Simulation summary

With DFT-r2SCAN, we obtain for ordered Ga₀.₇₅Al₀.₂₅N (space group Pm, no. 6) a modulus of rigidity of 118 GPa and a Young's modulus of 296 GPa. With DFT-r2SCAN, we obtain for VSb₂ (space group I4/mcm, no. 140) a modulus of rigidity of 36 GPa and a Young's modulus of 91 GPa. With DFT-r2SCAN, we obtain for MoGe₂ (space group P6₂22, no. 180) (without spin polarization) a modulus of rigidity of 117 GPa and a Young's modulus of 288 GPa. Calculations on Cu₂Ti₃ (space group I4/mmm, no. 139) with DFT-r2SCAN yield a modulus of rigidity of 55 GPa and a Young's modulus of 144 GPa. Calculations on Fe4Al3Si (space group P4/mmm) with DFT-r2SCAN yield a modulus of rigidity of 108 GPa and a Young's modulus of 266 GPa. With r2SCAN+U, we obtain for Li₂GeVO₅ (space group P4/nmm, no. 129) a modulus of rigidity of 56 GPa and a Young's modulus of 143 GPa. Calculations on Zr4CuAl (space group P4/mmm) with DFT-r2SCAN yield a modulus of rigidity of 41 GPa and a Young's modulus of 108 GPa. With r2SCAN+rVV10, we obtain for UBr₃F (space group C2/m, no. 12) a modulus of rigidity of 11 GPa and a Young's modulus of 26 GPa. With r2SCAN+rVV10, we obtain for φ-AgIn2 (space group I4/mcm) a modulus of rigidity of 21 GPa and a Young's modulus of 58 GPa. Calculations on Pb2Mg(BO3)2 (space group C2/c) with DFT-r2SCAN yield a modulus of rigidity of 31 GPa and a Young's modulus of 82 GPa. With DFT-r2SCAN, we obtain for cubic Laves phase Fe₂Lu a modulus of rigidity of 26 GPa and a Young's modulus of 71 GPa. Calculations on CrP₄ (space group C2/c, no. 15) with DFT-PBEsol yield a modulus of rigidity of 109 GPa and a Young's modulus of 259 GPa.